How well do first-principles methods describe 1T-VCl2 (P-3m1)?

### Formation energy
| source | value | notes |
|---|---|---|
| experiment | -452 kJ/mol, or -1.56 eV/atom | formation enthalpy, 298 K |
| experiment | -462 kJ/mol, or -1.6 eV/atom | formation enthalpy |
| r²SCAN+rVV10 | -1.771 eV/atom | calculated |
| HSE06+D3 | -1.864 eV/atom | calculated |

### Bulk modulus
| source | value | notes |
|---|---|---|
| experiment | 22.5 GPa | - |
| r²SCAN+rVV10 | 25 GPa | calculated |

### Density
| source | value | notes |
|---|---|---|
| experiment | 3.09 g/cm³ | 293 K |
| r²SCAN+rVV10 | 3.2 g/cm³ | calculated |
| HSE06+D3 | 3.27 g/cm³ | calculated |

### Cohesive energy
| source | value | notes |
|---|---|---|
| experiment | 3.98 eV per atom | heats of formation |
| r²SCAN+rVV10 | 4.29 eV/atom | calculated |